With DFT-r2SCAN, we obtain for Ag₆BO₈S (I4₁/amd, #141) a states at the Fermi level of 0.28 per eV per atom.
With DFT-r2SCAN, we obtain for NiCo₁₄Fe (Amm2, #38) a states at the Fermi level of 0.59 per eV per atom.